DFT results

4H-germanium [P63/mmc, no. 194], +4.5% biaxial strain in the (0001) plane, other dimensions held
functional: GGA-PBEsol
strain energy: 39.77 meV/atom
mean in-plane stress σ_∥ (positive = tensile): 6.053 GPa

Sb2AlP3 [P3m1, no. 156]
functional: GGA-PBEsol
DOS within ~0.2 eV of E_F: 0.192 states/eV per atom

CoCu [C2/m]
functional: r²SCAN
DOS within ~0.2 eV of E_F: 0.722 states/eV per atom
spin polarisation near the Fermi level: -65.32 %
largest on-site spin moment: 1.946 Bohr magnetons

In4SeS3 [P-3m1, no. 164], P-3m1 order with 0% unlike pairs
functional: r2SCAN+D3(BJ)
heat of formation: -0.7 eV/atom

ScAl2GaO6 [R3, no. 146], +2.25% shear strain between [1-100] and [0001]
functional: r²SCAN
electron band mass: 0.49 m0

GaAlP2 [P-4m2, no. 115], at 3 GPa
functional: r²SCAN
lowest zone-centre optic mode frequency (negative when imaginary): 126.3 1/cm

TaTiN2 [P-6m2]
functional: MACE-MPA-0 (machine-learned potential)
bulk modulus K: 309 GPa

NaP2BiSe6 [P21, no. 4]
functional: PET-OMat-S (machine-learned potential)
V/N: 27 Å^3/atom